Task: estimate the mTASK result for a Sb substitutional on Ti (Sb_Ti) in L12 TiPd3 (1 in 8) (remark: doubtful: the average over energy may be far from the value at the Fermi level itself, and can even change the other way).
Answer: N(E) within ~0.4 eV of E_F 0.360 states/eV per atom

Q: What does r²SCAN+SOC give for a Pt substitutional on Cu (Pt_Cu) in Ag5Cu in Amm2, orthorhombic (1 in 6)?
A: The N(E) within ~0.4 eV of E_F is 0.273 states/eV per atom.

Q: What does r2SCAN give for Mg3ZnGa4 in P-1, triclinic?
A: The N(E) within ~0.4 eV of E_F is 0.322 states/eV per atom.

Q: What does PBEsol give for a neutral vacant Fe site (Va_Fe) in C15 LaFe2 (24-atom cell)?
A: The N(E) within ~0.4 eV of E_F is 1.158 states/eV per atom, the near-E_F spin polarization is -45.10 %, the net μ_spin per cell is 24.13 μB and the maximum spin magnetic moment on a single atom is 1.951 μB.

Task: estimate the r²SCAN+D3(BJ) result for a neutral vacant P site (Va_P) (5-fold site) in Ca2ScRh7P3 in I-4m2, tetragonal (26-atom cell).
Answer: N(E) within ~0.4 eV of E_F 0.601 states/eV per atom

Q: What does AM05 give for O substituting for C in HfZr2CN2 in I4/mmm (1 in 5)?
A: The N(E) within ~0.4 eV of E_F is 0.300 states/eV per atom.

Task: estimate the HSE06 result for a N substitutional on O (N_O) (site 2 of 2) in Cs4O5At in I4, tetragonal (1 in 15).
Answer: N(E) within ~0.4 eV of E_F 0.183 states/eV per atom

Q: What does LDA give for a Zn substitutional on Sn (Zn_Sn) (site 4 of 4) in Au2InSn3 in P-6m2, hexagonal (1 in 18) (remark: doubtful)?
A: The N(E) within ~0.4 eV of E_F is 0.457 states/eV per atom.

Q: What does r²SCAN+SOC give for Hf2Ta2NbC5 in I4/mmm, tetragonal?
A: The N(E) within ~0.4 eV of E_F is 0.281 states/eV per atom.

Task: estimate the r2SCAN result for a neutral Ru-on-Pt antisite (next to 8 Al and 2 Cu) in RuPt2CuAl8 in P422 (24-atom cell).
Answer: N(E) within ~0.4 eV of E_F 0.386 states/eV per atom

Task: estimate the r²SCAN+rVV10 result for a Rh substitutional on Pt (Rh_Pt) (site 1 of 2) in VPt3S8 in P-3m1, trigonal (1 in 9).
Answer: N(E) within ~0.4 eV of E_F 0.337 states/eV per atom, near-E_F spin polarization 52.61 %, net μ_spin per cell 3.376 μB and maximum spin magnetic moment on a single atom 1.374 μB

Task: estimate the HSE06 result for YPd7 in Fm-3m (remark: doubtful).
Answer: N(E) within ~0.4 eV of E_F 0.736 states/eV per atom

Task: estimate the r2SCAN result for a Zr substitutional on Y (Zr_Y) in Y2CuSe in R-3m, rhombohedral (1 in 14).
Answer: N(E) within ~0.4 eV of E_F 0.665 states/eV per atom

Q: What does rev-vdW-DF2 give for CoAu3Al6 in P3m1, trigonal?
A: The N(E) within ~0.4 eV of E_F is 0.252 states/eV per atom.

Q: What does LDA give for Zr3CN2 in P-6m2, hexagonal?
A: The N(E) within ~0.4 eV of E_F is 0.268 states/eV per atom.

Task: estimate the r2SCAN result for a Ga substitutional on Al (Ga_Al) in LaZn2Al2 in I4/mmm, tetragonal (1 in 10).
Answer: N(E) within ~0.4 eV of E_F 0.297 states/eV per atom